Computed values

Within r²SCAN+rVV10, CeNaKBr6 [P4_2nm] is found to have a calculated Eg^dir of 1.17 eV.